Calculated properties

With r²SCAN+U, we obtain for MnGe(BO3)2 in R-3, #148 a compression modulus of 168 GPa.